DFT results

Ba2Hf2O8Zr [#12] was studied in r2SCAN+rVV10 (remark: doubtful: it includes the strain energy of another functional's geometry), where its mixing energy relative to Ba2Hf3O8 and Ba2Zr3O8 in the C2/m structure equals 4.709 meV per atom.